Simulation summary

cesium gold arsenide (Cs₃Au₃As₂) (No. 63) by HSE06 hybrid DFT => calculated least direct gap 1.80 eV
PdPtBr4 (C2/c) by HSE06 hybrid DFT => calculated least direct gap 1.66 eV